Simulation summary

ScZrV2O6 [P1, #1]
functional: r2SCAN+U
mean vibrational wavenumber of the Sc sublattice: 277 1/cm
mean vibrational wavenumber of the Zr sublattice: 212 1/cm
mean vibrational wavenumber of the V sublattice: 276 1/cm
mean vibrational wavenumber of the O sublattice: 434 1/cm